Computed values

Crystal, Symmetry, Case, Theory, Remark, Isotropic hyperfine coupling constant of ¹⁷⁷Hf [MHz], ¹⁷⁷Hf anisotropic hyperfine parameter b (A∥ = a + 2b) [MHz]
HfO2, Pca2_1, "Sc-N pair (ScHf–NO), charge +1, spin 1/2, on the O site with 3 Hf at a mean 2.10 Å, about C1 symmetry, nucleus: Hf with 7 O at 2.05 to 2.41 Å, 3.22 Å from the atom with the most spin", HSE06, the electron may be partly the host's own; the isotropic part lacks core polarization, 18.8, 1.92
HfZrO4, Pc, "C on O's site next to C on O's site, polar orthorhombic phase, Hf and Zr in alternate (001) planes, charge -1, spin 1/2, on the O site with 2 Hf and 2 Zr at a mean 2.19 Å and the O site with 2 Hf and 2 Zr at a mean 2.19 Å, about C1 symmetry, nucleus: Hf with 6 O at 2.04 to 2.28 Å and 1 C at 2.48 Å, 3.55 Å from the atom with the most spin, mean of 2 alike", DD-PBE0 on HSE06 geometries, "hardly checked against measurements for such a metal; this charge is never the stable one; the orbital term is left out, and may be large; the isotropic part lacks core polarization", 78.4, 5.55